Computed values

Cd2Hg2STe3 [R3m], (11-20) surface, 11.2 Å film | HSEsol | EA 4.4 eV